DFT results

* Al₃CuPt₄ [Fmmm], (100)-oriented surface, 4.0-Å-thick slab: DFT-r2SCAN N(E) within ~0.2 eV of EF 0.412 states/eV per atom
* Np₂Se₅ [P4₂/nmc], (001)-oriented surface, 10.3-Å-thick slab: DFT-r2SCAN N(E) within ~0.2 eV of EF 0.573 states/eV per atom, spin polarisation in the vicinity of the Fermi level 80.99 %
* IrPtRh₂ [R-3m]: DFT-r2SCAN N(E) within ~0.2 eV of EF 1.238 states/eV per atom, mean Fermi speed 4.769 10⁵ m/s
* Al₃CuY₂ [P3m1]: HISS N(E) within ~0.2 eV of EF 0.288 states/eV per atom
* N₃YZr₂ [P-3m1], (10-10)-oriented surface, 14.2-Å-thick slab: DFT-PBEsol N(E) within ~0.2 eV of EF 0.345 states/eV per atom
* HfB [Cmcm], (001) surface, 11.2 Å film: optB88-vdW N(E) within ~0.2 eV of EF 0.583 states/eV per atom
* MnCo4Al5 [P4/mmm]: PBEsol+SOC N(E) within ~0.2 eV of EF 0.482 states/eV per atom, largest atomic spin magnetic moment 1.933 μ_B, largest absolute orbital contribution to an atom's magnetic moment 0.035 μ_B
* BaPtZn₃ [I4mm]: DFT-r2SCAN N(E) within ~0.2 eV of EF 0.474 states/eV per atom
* COTi₂ [I4₁/amd], (110)-oriented surface, 9.0-Å-thick slab: DFT-HSE06 N(E) within ~0.2 eV of EF 0.256 states/eV per atom
* HfAu5Zn4 [P4/mmm], (110) surface, 8.8 Å film: DFT-r2SCAN N(E) within ~0.2 eV of EF 0.394 states/eV per atom
* NiCu4 [I4/mmm], (101) surface, 5.0 Å film: DFT-r2SCAN N(E) within ~0.2 eV of EF 0.675 states/eV per atom
* Co₇Ti₂ [Fmmm]: DFT-r2SCAN (remark: doubtful) N(E) within ~0.2 eV of EF 0.893 states/eV per atom, spin polarisation in the vicinity of the Fermi level -47.13 %, VRH shear modulus G 77.91 GPa, E_Hill 204.0 GPa, largest atomic spin magnetic moment 1.814 μ_B, Hill-averaged Poisson ratio 0.309
* InZn₃ [Cmcm], (010)-oriented surface, 12.6-Å-thick slab: DFT-HSE06 N(E) within ~0.2 eV of EF 0.265 states/eV per atom
* PtRu₂Ti₃ [P4/mmm]: DFT-PBEsol N(E) within ~0.2 eV of EF 0.926 states/eV per atom
* C₃Hf₂Nb [P-3m1], (10-10)-oriented surface, 11.1-Å-thick slab: DFT-HSE06 N(E) within ~0.2 eV of EF 0.179 states/eV per atom
* TiRhCu2 [I4/mmm], (100) surface, 7.1 Å film: DFT-HSE06 N(E) within ~0.2 eV of EF 0.374 states/eV per atom
* Ru2Co3, (001) film, about 13 Å thick ({110} on the underlying cubic axes), with Cu for the outermost Ru: vdW-DF-C09 N(E) within ~0.2 eV of EF 1.268 states/eV per atom, spin polarisation in the vicinity of the Fermi level -45.42 %, largest atomic spin magnetic moment 1.622 μ_B
* AgMo₅ [C2/m], (110)-oriented surface, 7.7-Å-thick slab: HISS N(E) within ~0.2 eV of EF 0.606 states/eV per atom
* CrGaIrRu, (110) thin film, approximately 10 Å thick: optB88-vdW (remark: not the ground state) N(E) within ~0.2 eV of EF 0.923 states/eV per atom, spin polarisation in the vicinity of the Fermi level 47.04 %, largest atomic spin magnetic moment 2.458 μ_B
* CoFePt [P-6m2]: AM05 N(E) within ~0.2 eV of EF 0.685 states/eV per atom, mean Fermi speed 3.243 10⁵ m/s, spin polarisation in the vicinity of the Fermi level -58.49 %, largest atomic spin magnetic moment 2.788 μ_B
* As₂Ni₅Sn, (001) thin film, approximately 11 Å thick, indexed in the ordered unit cell, with Sb on the outermost As sites: DFT-r2SCAN N(E) within ~0.2 eV of EF 0.612 states/eV per atom
* MoFeRhNi [I-4m2], (100) surface, 7.3 Å film: DFT-r2SCAN (remark: doubtful) N(E) within ~0.2 eV of EF 0.836 states/eV per atom, spin polarisation in the vicinity of the Fermi level -23.12 %, largest atomic spin magnetic moment 3.102 μ_B
* Al₃Co₂Zn [P4/mmm]: DFT-r2SCAN N(E) within ~0.2 eV of EF 0.233 states/eV per atom, spin polarisation in the vicinity of the Fermi level 45.03 %, largest atomic spin magnetic moment 0.790 μ_B
* S₂Sc₆SeTe₃ [C2/m], (010)-oriented surface, 5.8-Å-thick slab: DFT-PBEsol N(E) within ~0.2 eV of EF 0.637 states/eV per atom
* AsPtSr [I4₁md]: DFT-r2SCAN N(E) within ~0.2 eV of EF 0.370 states/eV per atom
* CoLaP₂Pd [P4/nmm], (110)-oriented surface, 4.1-Å-thick slab: DFT (LDA) N(E) within ~0.2 eV of EF 0.492 states/eV per atom
* In₄SbSe₃ [I4/mmm], (100)-oriented surface, 5.9-Å-thick slab: DFT-HSE06 N(E) within ~0.2 eV of EF 0.226 states/eV per atom
* Al₂MgPt₄Y [R-3m], (11-20)-oriented surface, 6.4-Å-thick slab: r2SCAN+D3(BJ)-ATM N(E) within ~0.2 eV of EF 0.521 states/eV per atom
* GaPt₅Zn₄ [P4/mmm]: r2SCAN+SOC N(E) within ~0.2 eV of EF 0.225 states/eV per atom
* Ta₂W [Cmcm], (110)-oriented surface, 9.4-Å-thick slab: DFT-PBEsol N(E) within ~0.2 eV of EF 1.007 states/eV per atom
* V8Co [I4/mmm], (110) surface, 12.3 Å film: DFT (LDA) N(E) within ~0.2 eV of EF 1.195 states/eV per atom
* Zr2Rh2In [P4/mbm], (100) surface, 7.5 Å film: MGGAC N(E) within ~0.2 eV of EF 0.598 states/eV per atom